Computed values

Task: estimate the HISS result for a complex of a substitutional titanium impurity at the hafnium site and a substitutional fluorine impurity at the oxygen site in monoclinic hafnium(IV) oxide (P21/c) (O sublattice position coordinated by 3 Hf atoms, mean separation 2.08 Å, total spin magnetization 1 μB (charge state 0), 2 μB (charge state -1)) (remark: such barriers missed their lab check, and real ones can be far lower).
Answer: activation barrier for capture of an electron at charge 0, Marcus model 0.00 eV